DFT results

barium strontium oxide (BaSr3O4) in Cmmm, point defect K_Ba, Δμ at the growth limit of lowest defect ΔHf | r²SCAN with HSE06 band edges | formation energy (charge 0, Fermi level at VBM) 0.72 eV
calcium copper gold phosphide (CaCuAuP) in P4/nmm, 197Au Mössbauer spectrum | r²SCAN | ΔEQ(Au) 4.10 mm/s | EFG tensor eigenvalue Vzz for Au 38.7 ×10²¹ V/m² | EFG asymmetry parameter η at the Au site 0.00
CrNbO4 in P2/c | r²SCAN + SOC | mL(Cr) with the spin axis along [0.04 0 1] -0.027 Bohr magnetons
Sc-V-Cu-Zn compound ScVCu4Zn2 in P4/mmm | r²SCAN + SOC | V orbital magnetic moment (spin quantization axis along a) -0.013 Bohr magnetons
lanthanum palladium antimonide (La6PdSb2) in P-62m | r²SCAN+rVV10 | EFG tensor eigenvalue Vzz for Pd 11.4 ×10²¹ V/m² | EFG asymmetry parameter η at the Pd site 0.10 | magnitude of CQ(Pd) 181 MHz | Pd NQR frequency ν_NQR (highest line) 54.3 MHz | EFG tensor eigenvalue Vzz for Sb 0.85 ×10²¹ V/m² | EFG asymmetry parameter η at the Sb site 0.40
Mg-Ag-Au compound Mg7Ag2Au2 in Imm2, 197Au Mössbauer spectrum | r²SCAN | ΔEQ(Au) 0.63 mm/s | EFG tensor eigenvalue Vzz for Au 5.34 ×10²¹ V/m² | EFG asymmetry parameter η at the Au site 0.83
CuAuF6 in P21/c | r²SCAN | √⟨u_a²⟩ of F at 298 K 0.118 Å | u_rms(F) along b at 298 K 0.123 Å | √⟨u_c²⟩ of F at 298 K 0.120 Å
palladium gold antimonide (Pd3AuSb) in C2/c, 197Au Mössbauer spectrum | r²SCAN | ΔEQ(Au) 0.47 mm/s | EFG tensor eigenvalue Vzz for Au 4.37 ×10²¹ V/m² | EFG asymmetry parameter η at the Au site 0.20
double perovskite Sr2NdTaO6, point defect V_Nd, Δμ at the growth limit of lowest defect ΔHf | r²SCAN with HSE06 band edges | formation energy (charge +1, Fermi level at VBM) 3.32 eV
Co-Ir-Ga compound CoIr2Ga3 in P4/mmm, 193Ir Mössbauer spectrum | r²SCAN | ΔEQ(Ir) 0.41 mm/s | EFG tensor eigenvalue Vzz for Ir 2.68 ×10²¹ V/m² | EFG asymmetry parameter η at the Ir site 0.00
tantalum niobium molybdenum telluride (Ta2NbMoTe8) in Imm2 | r²SCAN+rVV10 | bulk modulus of elasticity 24.1 GPa
Be(OH)2 in P212121, at T = 300 K | r²SCAN | anharmonic phonon linewidth as a percentage of phonon frequency (weighted by heat capacity) 1.4
Ba-Ir-Zn compound Ba3Ir2Zn7 in I4/mmm | r²SCAN | EFG tensor eigenvalue Vzz for Ir 14.6 ×10²¹ V/m² | EFG asymmetry parameter η at the Ir site 0.00 | magnitude of CQ(Ir) 288 MHz | Ir NQR frequency ν_NQR (highest line) 144 MHz
Sc-Ir-Cu-Ga compound Sc2IrCuGa4 in Amm2 | r²SCAN | EFG tensor eigenvalue Vzz for Ir 12.6 ×10²¹ V/m² | EFG asymmetry parameter η at the Ir site 0.18 | magnitude of CQ(Ir) 248 MHz | Ir NQR frequency ν_NQR (highest line) 125 MHz
Sc2O2S in P63/mmc, point defect Mg_Sc, Δμ at the growth limit of lowest defect ΔHf | r²SCAN with HSE06 band edges | defect formation energy E^f for a mid-gap Fermi level 0.15 eV
Ni3TeO8 in P2 | r²SCAN+U | √⟨u_a²⟩ of Ni at 298 K 0.061 Å | u_rms(Ni) along b at 298 K 0.058 Å | √⟨u_c²⟩ of Ni at 298 K 0.055 Å | √⟨u_a²⟩ of Te at 298 K 0.053 Å | u_rms(Te) along b at 298 K 0.051 Å | √⟨u_c²⟩ of Te at 298 K 0.049 Å
Sr3SiO in Pnma, p-type carriers | HSE06 + SOC | thermopower S with 1e+21 carriers/cm³ at 300 K 25 μV/K
La-Hg compound LaHg3 in P63/mmc | r²SCAN | EFG tensor eigenvalue Vzz for Hg -12.7 ×10²¹ V/m² | EFG asymmetry parameter η at the Hg site 0.92
potassium copper fluoride (KCu4F8) in C2/m | HSE | calculated bandgap energy 0.2 eV
Ge3Si2O(PO4)6 in P-31c, p-type carriers | HSE (remark: The holes are so heavy that they may hop rather than move in bands, which the calculation assumes) | thermopower S with 1e+21 carriers/cm³ at 600 K 205 μV/K
SrIrTeO6 in P-31c | r²SCAN | EFG tensor eigenvalue Vzz for Ir -31.0 ×10²¹ V/m² | EFG asymmetry parameter η at the Ir site 0.31
C(110) (Fd-3m)/Si2CN4(100) (Aea2) stack | r²SCAN+rVV10 | work of separation 2.34 J/m2 | interface dipole potential step ΔV 0.19 eV
Fe-Ni-Al compound Fe5NiAl6 in Cmmm | r²SCAN + SOC | magnetic anisotropy energy density 0.14 MJ/m³ | magnetic anisotropy energy (MAE) 0.026 meV per magnetic atom | μ₀H_a 1.6 T
Sr-Ca-Ir compound SrCa3Ir in C2/m | r²SCAN | magnitude of CQ(Ir) 209 MHz | Ir NQR frequency ν_NQR (highest line) 104 MHz